DFT results

When trigonal lithium tin fluoride Li₂SnF₆ (space group P3̄1m, trigonal) is calculated with r²SCAN+rVV10, without spin-orbit coupling, over all directions, the electron effective mass is 0.80 m_0.
We ran r²SCAN, without spin-orbit coupling, over all directions on orthorhombic lanthanum bismuth aluminum oxide LaBiAl₂O₆ (space group Cmc2₁, orthorhombic) and found that its electron effective mass is 1.18 m_0.
When monoclinic LiTiO(AsO₄) (space group P2₁/c, monoclinic) is calculated with r²SCAN+rVV10, without spin-orbit coupling, over all directions, the electron effective mass is 4.36 m_0.
When trigonal magnesium beryllium nitride MgBe₂N₂ (space group P3̄m1, trigonal) is calculated with HSE06 with spin-orbit coupling where it matters, over all directions, the electron effective mass is 0.58 m_0.
When La3CuSnSe7 (space group P63) is calculated with r²SCAN+rVV10, without spin-orbit coupling, over all directions, the electron effective mass is 0.78 m_0.
We ran r²SCAN, without spin-orbit coupling, over all directions on 2H-CuScO2 (space group P63/mmc) and found that its electron effective mass is 1.16 m_0.
When barite-type SrSO₄ is calculated with r²SCAN, without spin-orbit coupling, over all directions, the electron effective mass is 0.50 m_0.
We ran HSE06 with spin-orbit coupling where it matters on monoclinic Zn₄Be₆Ge₃Si₇N₂₀ (space group P2₁, monoclinic) and found that its electron effective mass is 0.62 m_0.
When 8H-SiC (space group P63mc) is calculated with r²SCAN, without spin-orbit coupling, over all directions, the electron effective mass is 0.40 m_0. In the lab, SiC (phase not stated) shows an electron mass of 0.6 m_e.
When Ag3VO4 (space group C2/c) is calculated with r²SCAN+rVV10, the electron effective mass is 1.61 m_0.
We ran r²SCAN+rVV10 on Ga3Al2O6(AsO4) (space group Pmn21) and found that its electron effective mass is 0.39 m_0.
We ran r²SCAN+rVV10 on rhombohedral lithium dysprosium oxide LiDyO₂ (space group R3̄m, rhombohedral) and found that its electron effective mass is 0.81 m_0.